Computed values

RbTaTe3 (space group P63/mmc); HSEsol; formation energy -0.65 eV per atom